r2SCAN gives RuNiGaAl [P4mm] (biaxially strained by -3% in the (001) plane, cell otherwise fixed) a near-Fermi-level density of states (DOS, window half-width ≈ 0.2 eV) of 0.321 states/eV per atom and a mean carrier speed at the Fermi energy of 5.682 10⁵ m/s.